## Li14P2N6O3 (P-3), biaxially strained by -1.2% in the (0001) plane
r2SCAN results
remark: doubtful
hole mass (harmonic mean over directions): 2.317 m_e

## Cs4F3Br (Pmmm)
SOGGA11 results
remark: doubtful
hole mass (harmonic mean over directions): 7.949 m_e

## KTaSe2 (P6_3/mmc)
WC results
hole mass (harmonic mean over directions): 0.548 m_e

## Mg4SSe2Te (C222), -1.6% uniaxial strain along [001]
r2SCAN results
hole mass (harmonic mean over directions): 1.263 m_e
energy relative to the unstrained cell: 0.572 meV/atom
uniaxial stress, positive in tension: -0.406 GPa

## YClAt2 (R3m)
r²SCAN+D3(BJ) results
hole mass (harmonic mean over directions): 0.512 m_e

## GaSiO3 (P-31m)
PBEsol results
hole mass (harmonic mean over directions): 0.575 m_e
shear modulus (Hill average): 74.48 GPa
Young's modulus (Hill average): 191.6 GPa
elastic constant C11: 350.9 GPa
elastic constant C12: 102.0 GPa

## silica (P6_322), uniaxial strain ε = -2.4% along [11-20]
TASK results
remark: doubtful: the cells may differ in a second way, such as a distortion that only some of them made, so their differences needn't come from the stated change
hole mass (harmonic mean over directions): 1.923 m_e

## Ti3Si5C8 (P3m1), in the unit cell of Zr3Si5C8
PBEsol results
hole mass (harmonic mean over directions): 0.660 m_e

## indium sulfide (R-3c)
BEEF-vdW results
hole mass (harmonic mean over directions): 0.738 m_e

## elpasolite Cs2NaYBr6 (Fm-3m)
GLLB-SC results
remark: doubtful
hole mass (harmonic mean over directions): 1.540 m_e

## Ge2H12B2N2 (P2_1/c), P = 4 GPa
LDA results
hole mass (harmonic mean over directions): 1.431 m_e

## CsBiSSe (R3m), -0.8% biaxial strain in the (0001) plane
r²SCAN+SOC results
remark: doubtful
hole mass (harmonic mean over directions): 0.700 m_e

## lutetium sulfide (Pnma)
r2SCAN results
hole mass (harmonic mean over directions): 0.534 m_e

## C18H8N4O2 (C2/m)
rVV10 results
remark: doubtful
hole mass (harmonic mean over directions): 1.844 m_e

## C2H2N6O4 (P2_1/c)
EV93 results
remark: doubtful
hole mass (harmonic mean over directions): 7.373 m_e

## C7H10O5 (P1)
r2SCAN results
remark: doubtful
hole mass (harmonic mean over directions): 6.998 m_e

## Ca3HfTiO7 (I4mm), P = 4 GPa
LAK results
hole mass (harmonic mean over directions): 1.355 m_e

## Ta3NbO10 (Cm), P = 4 GPa
HSE06 results
remark: doubtful
hole mass (harmonic mean over directions): 2.015 m_e

## PbRuO3 (P2_1/m), P = 6 GPa
mBJ results
hole mass (harmonic mean over directions): 0.584 m_e

## C20H16Br2 (P-1)
rVV10 results
remark: doubtful
hole mass (harmonic mean over directions): 3.888 m_e

## AlAsSSe3 (P1)
PBEsol+D3(BJ) results
remark: doubtful
hole mass (harmonic mean over directions): 1.135 m_e

## BeZn3TeS3 (Imm2), ordered Cm structure with 42% unlike-atom pairs
rSCAN results
hole mass (harmonic mean over directions): 0.354 m_e
energy relative to the R3m order: 10.02 meV/atom

## Mg4Zn3O7 (R-3m), P = 4 GPa
PBEsol results
hole mass (harmonic mean over directions): 1.185 m_e

## In5GaAlN7 (R3m), -1.5% [0001] uniaxial strain, lateral dimensions fixed
MS0 results
remark: doubtful
hole mass (harmonic mean over directions): 0.642 m_e

## MgCd2Te3 (C2), +4.5% [100]/[010] shear strain
optB88-vdW results
hole mass (harmonic mean over directions): 0.393 m_e

## SrPtO3 (P6_3/mmc)
vdW-DF3-opt1 results
hole mass (harmonic mean over directions): 1.729 m_e

## C12H12As2S2 (P-1), P = 3 GPa
rVV10 results
hole mass (harmonic mean over directions): 1.101 m_e

## Cs3Cl2Br (P-6m2), uniaxial strain ε = +1.6% along [0001]
rSCAN results
remark: doubtful
hole mass (harmonic mean over directions): 4.026 m_e

## NaGaO2 (R-3m)
HSE06 results
remark: doubtful
hole mass (harmonic mean over directions): 1.234 m_e

## BiNbO4 (C2/c)
r2SCAN results
hole mass (harmonic mean over directions): 0.756 m_e

## C5H4N2O3S2 (P-1)
r²SCAN+rVV10 results
hole mass (harmonic mean over directions): 1.770 m_e

## lanthanum stannate (Fd-3m), uniaxial strain ε = -2% along [001]
PBEsol results
hole mass (harmonic mean over directions): 0.995 m_e
energy relative to the unstrained cell: 3.473 meV/atom
uniaxial stress, positive in tension: -3.913 GPa